Simulation summary

Compound & Symmetry & System & Method & Energy of formation [eV/atom] & experimental value \\
\hline
Ta$_3$TiCu$_2$O$_{11}$ & Cc & - & r²SCAN+U & -2.63 & - \\
Sc$_4$Lu$_2$SiS$_5$ & C2/m & - & r2SCAN & -1.92 & - \\
ReRu2Al3Ge2 & P4/mmm & - & r2SCAN & -0.47 & - \\
Ba₂ThTe₄ & Pbam & - & r²SCAN+rVV10 & -1.81 & - \\
V2O5 & P21/m & no spin & r²SCAN+U+rVV10 & -2.24 & V2O5 (Pmmn): formation enthalpy -2.296 eV/atom (298.15 K) \\
Zr$_2$B$_2$C & P6$_3$/mmc & - & PBEsol & -0.99 & - \\
Be$_2$TiC$_2$ & P$\bar{3}$m1 & - & r2SCAN & -0.55 & - \\
calcium metatantalate & P$\bar{3}$ & - & PBE0 & -3.11 & - \\
Tl$_3$NaCl$_4$ & R3m & - & r²SCAN+rVV10 & -1.37 & - \\
BaReOs3Si4 & P1 & - & r2SCAN & -0.30 & - \\
Na$_3$F$_2$ & R$\bar{3}$m & - & r2SCAN & -2.29 & - \\
In$_2$GeO$_2$N$_2$ & Imma & - & r²SCAN+rVV10 & -0.84 & - \\
Lu3Ga5O12 & Ia-3d & - & r²SCAN+rVV10 & -2.85 & - \\
Cs$_2$Si$_2$Te$_2$Se$_3$ & P2$_1$3 & - & r²SCAN+rVV10 & -0.81 & - \\
Sn$_2$O$_9$P$_2$ & Pnma & - & r2SCAN & -2.08 & - \\
lithium indium ditelluride & Pna2$_1$ & - & r²SCAN+rVV10 & -0.74 & - \\
NbSe$_5$ & Cmcm & - & vdW-DF3-opt2 & -0.43 & - \\
NbZr$_6$S$_8$ & P$\bar{6}$m2 & - & r2SCAN & -1.72 & - \\
GaAlSi2As2 & P3m1 & - & r2SCAN & -0.31 & - \\
Pt$_3$Ni$_3$CoFe$_2$ & C2 & - & r2SCAN & -0.19 & - \\
Zn$_2$CaOS$_2$ & P3m1 & - & r2SCAN & -1.70 & - \\
Fe$_6$Ta$_5$GeSb$_4$ & R3m & - & r2SCAN & -0.12 & - \\
SiNOF$_5$ & P1 & - & r²SCAN+rVV10 & -2.35 & - \\
AlSi$_2$P & R3m & - & HSE06 & -0.32 & - \\